Simulation summary

- monoclinic Li$_{4}$CoAlO$_{6}$ in C2: r2SCAN+U electron effective mass m$_{n}$* (density of states) 9.9 m0, electron effective density of states (Nc) at 300 K 7.8e+20 cm⁻³, splitting between the lowest CB and the next like-spin CB 0.01 eV, effective mass of a hole (m*$_{h}$) 3.4 m0, m*$_{DOS}$,h 5.3 m0, 300 K effective density of valence-band states N$_{V}$ 3e+20 cm⁻³
- orthorhombic TaV$_{2}$O$_{6}$ in Amm2: r2SCAN+U electron effective mass m$_{n}$* (density of states) 4.6 m0, electron effective density of states (Nc) at 300 K 2.5e+20 cm⁻³, splitting between the lowest CB and the next like-spin CB 0.00 eV, energy of the opposite-spin conduction band minimum above the CBM 0.96 eV, effective mass of a hole (m*$_{h}$) 2.2 m0, m*$_{DOS}$,h 2.2 m0
- rhombohedral CrTiV$_{2}$O$_{6}$ in R3: r2SCAN+U electron effective mass m$_{n}$* (density of states) 25 m0, electron effective density of states (Nc) at 300 K 3.1e+21 cm⁻³, splitting between the lowest CB and the next like-spin CB 0.37 eV, effective mass of a hole (m*$_{h}$) 24 m0, m*$_{DOS}$,h 24 m0, 300 K effective density of valence-band states N$_{V}$ 3e+21 cm⁻³
- monoclinic C$_{14}$H$_{12}$CdO$_{8}$S in P2/c: r2SCAN+rVV10 electron effective mass m$_{n}$* (density of states) 4.2 m0, electron effective density of states (Nc) at 300 K 2.1e+20 cm⁻³, energy difference between the first and second conduction bands 0.00 eV, effective mass of a hole (m*$_{h}$) 13 m0, m*$_{DOS}$,h 12 m0, 300 K effective density of valence-band states N$_{V}$ 1e+21 cm⁻³
- trigonal K$_{2}$RaMnV$_{2}$O$_{8}$ in P$\bar{3}$m1: r2SCAN+U electron effective mass m$_{n}$* (density of states) 3.1 m0, electron effective density of states (Nc) at 300 K 1.4e+20 cm⁻³, splitting between the lowest CB and the next like-spin CB 0.00 eV, energy of the opposite-spin conduction band minimum above the CBM 0.12 eV, effective mass of a hole (m*$_{h}$) 29 m0, m*$_{DOS}$,h 18 m0
- triclinic NaHAt in P$\bar{1}$: r2SCAN+rVV10 electron effective mass m$_{n}$* (density of states) 0.57 m0, electron effective density of states (Nc) at 300 K 1.1e+19 cm⁻³, energy difference between the first and second conduction bands 0.63 eV, effective mass of a hole (m*$_{h}$) 1.2 m0, m*$_{DOS}$,h 1.5 m0, 300 K effective density of valence-band states N$_{V}$ 4.4e+19 cm⁻³
- rhombohedral TlSrF$_{3}$ in R3c: DFT-r2SCAN electron effective mass m$_{n}$* (density of states) 1.3 m0, electron effective density of states (Nc) at 300 K 3.6e+19 cm⁻³, energy difference between the first and second conduction bands 0.85 eV, effective mass of a hole (m*$_{h}$) 4.5 m0, m*$_{DOS}$,h 12 m0, 300 K effective density of valence-band states N$_{V}$ 1.1e+21 cm⁻³
- ErNbO4 in C2/c: DFT-r2SCAN electron effective mass m$_{n}$* (density of states) 3.6 m0, electron effective density of states (Nc) at 300 K 1.7e+20 cm⁻³, energy difference between the first and second conduction bands 0.00 eV, effective mass of a hole (m*$_{h}$) 2.3 m0, m*$_{DOS}$,h 2.9 m0, 300 K effective density of valence-band states N$_{V}$ 1.2e+20 cm⁻³
- monoclinic Ca$_{2}$ScTaO$_{6}$ in P2$_{1}$/c: DFT-r2SCAN electron effective mass m$_{n}$* (density of states) 0.97 m0, electron effective density of states (Nc) at 300 K 2.4e+19 cm⁻³, energy difference between the first and second conduction bands 0.06 eV, effective mass of a hole (m*$_{h}$) 3.8 m0, m*$_{DOS}$,h 5.8 m0, 300 K effective density of valence-band states N$_{V}$ 3.5e+20 cm⁻³
- monoclinic Sr$_{3}$MoO$_{6}$ in P2$_{1}$/c: DFT-r2SCAN electron effective mass m$_{n}$* (density of states) 1.4 m0, electron effective density of states (Nc) at 300 K 4e+19 cm⁻³, energy difference between the first and second conduction bands 0.00 eV, effective mass of a hole (m*$_{h}$) 5.2 m0, m*$_{DOS}$,h 12 m0, 300 K effective density of valence-band states N$_{V}$ 1e+21 cm⁻³
- monoclinic NaPdF$_{3}$ in P2$_{1}$/m: DFT-r2SCAN electron effective mass m$_{n}$* (density of states) 5.1 m0, electron effective density of states (Nc) at 300 K 2.8e+20 cm⁻³, energy difference between the first and second conduction bands 0.43 eV, effective mass of a hole (m*$_{h}$) 2.2 m0, m*$_{DOS}$,h 3.4 m0, 300 K effective density of valence-band states N$_{V}$ 1.6e+20 cm⁻³
- monoclinic BaNbO(IO$_{3}$)$_{5}$ in Cc: DFT-r2SCAN electron effective mass m$_{n}$* (density of states) 7.8 m0, electron effective density of states (Nc) at 300 K 5.5e+20 cm⁻³, energy difference between the first and second conduction bands 0.00 eV, effective mass of a hole (m*$_{h}$) 6.4 m0, m*$_{DOS}$,h 9.1 m0, 300 K effective density of valence-band states N$_{V}$ 6.9e+20 cm⁻³
- triclinic C$_{26}$H$_{20}$N$_{2}$O$_{4}$S$_{4}$ in P$\bar{1}$: r2SCAN+rVV10 electron effective mass m$_{n}$* (density of states) 2.9 m0, electron effective density of states (Nc) at 300 K 1.2e+20 cm⁻³, energy difference between the first and second conduction bands 0.26 eV, effective mass of a hole (m*$_{h}$) 7.7 m0, m*$_{DOS}$,h 4.4 m0, 300 K effective density of valence-band states N$_{V}$ 2.3e+20 cm⁻³
- tetragonal Cs$_{2}$CuBr$_{4}$ in P4/mmm: r2SCAN+rVV10 electron effective mass m$_{n}$* (density of states) 18 m0, electron effective density of states (Nc) at 300 K 1.9e+21 cm⁻³, splitting between the lowest CB and the next like-spin CB 2.47 eV, effective mass of a hole (m*$_{h}$) 6.2 m0, m*$_{DOS}$,h 8.7 m0, 300 K effective density of valence-band states N$_{V}$ 6.4e+20 cm⁻³
- tetragonal Sr$_{4}$CuZnW$_{2}$O$_{12}$ in P4/m: DFT-r2SCAN electron effective mass m$_{n}$* (density of states) 2.0 m0, electron effective density of states (Nc) at 300 K 7.2e+19 cm⁻³, splitting between the lowest CB and the next like-spin CB 1.89 eV, effective mass of a hole (m*$_{h}$) 1.3 m0, m*$_{DOS}$,h 2.6 m0, 300 K effective density of valence-band states N$_{V}$ 1e+20 cm⁻³
- rhombohedral Na$_{2}$OsCl$_{6}$ in R$\bar{3}$: r2SCAN+rVV10 electron effective mass m$_{n}$* (density of states) 9.0 m0, electron effective density of states (Nc) at 300 K 6.7e+20 cm⁻³, splitting between the lowest CB and the next like-spin CB 0.01 eV, effective mass of a hole (m*$_{h}$) 10 m0, m*$_{DOS}$,h 9.6 m0, 300 K effective density of valence-band states N$_{V}$ 7.4e+20 cm⁻³